Simulation summary

formula  symmetry  method  reflectivity at 450 nm [%]  reflectivity at 550 nm [%]  reflectivity at 633 nm [%]  reflectivity at 650 nm [%]
cubic FeMnNpU  F4̄3m, No. 216  DFT (r2SCAN)  60  65  66  65
B2 MgAu  Pm-3m  DFT (r2SCAN)  88  88  87  87
Mg2Pt5Cu  I4/mmm  DFT (r2SCAN)  62  61  60  60
monoclinic Ta₂ZrTe₆  C2/m, No. 12  r2SCAN+rVV10  28  30  37  39
tetragonal Al₄Pd₅Zr  P4/mmm, No. 123  DFT (r2SCAN)  27  56  67  68
orthorhombic W₆Ta₅Hf  Immm, No. 71  DFT (r2SCAN)  46  46  51  53
tetragonal In₂Zr₂Mg  P4/mbm, No. 127  DFT (r2SCAN)  48  45  52  53
tetragonal In₄Pd₅Sc  P4/mmm, No. 123  DFT (r2SCAN)  39  53  54  55
orthorhombic Pd₂Mg₂La₃Si₄  Immm, No. 71  DFT (r2SCAN)  49  50  49  48
monoclinic Cu₃Pd₄Ge₂  C2/m, No. 12  DFT (r2SCAN)  45  51  61  63
cubic SnMnRu₂  Fm3̄m, No. 225  DFT (r2SCAN)  50  49  52  52
hexagonal InCoLa₃  P6₃/mmc, No. 194  DFT (r2SCAN)  56  53  57  58
PtAsBr  P42/mmc  r2SCAN+rVV10  46  47  47  47
tetragonal SnIn₂Zr₉  P4/mmm, No. 123  DFT (r2SCAN)  54  56  57  58
cubic HfAu₃Te₄  P4̄3m, No. 215  r2SCAN+rVV10  37  37  31  29
rhombohedral Ga₂HgLi₈  R3̄m, No. 166  DFT (r2SCAN)  36  82  84  84
Pd5Pt4Au  P4/mmm  DFT (r2SCAN)  67  72  76  76
Ca2Mg6Sn3  P-62m  DFT (r2SCAN)  62  56  54  53
Y4ZrRh5  P4/mmm  DFT (r2SCAN)  33  41  52  54
hexagonal Al₃CuZr₃Ge₂  P6̄2m, No. 189  DFT (r2SCAN)  51  56  53  54
monoclinic YLaCa₂Se₄  P2/m, No. 10  r2SCAN+rVV10  10  9  13  14
Mo2N  P63/mmc  DFT (r2SCAN)  50  49  51  51
orthorhombic In₃Mg₂La₂  Cmcm, No. 63  DFT (r2SCAN)  54  59  59  58
orthorhombic In₂Cu₂Mg  Pmmn, No. 59  DFT (r2SCAN)  68  60  60  61
BaZn2Al4  Cmmm  DFT (r2SCAN)  68  69  72  73
Pr2Zn17  R-3m  DFT (r2SCAN)  67  60  59  59
tetragonal Mg₂Ca₃  P4/mbm, No. 127  DFT (r2SCAN)  67  82  83  84
Pd6Si2B  P-62m  DFT (r2SCAN)  55  47  45  45
hexagonal Ga₃Au₂PtMg₃  P6̄2m, No. 189  DFT (r2SCAN)  55  73  77  77
monoclinic Bi₂Pd₈Te  C2/m, No. 12  DFT (r2SCAN)  51  55  58  59
tetragonal Cu₄YSi₃  P4/mmm, No. 123  DFT (r2SCAN)  38  40  50  52
SrAgBi  Pnma  r2SCAN+rVV10  55  50  47  46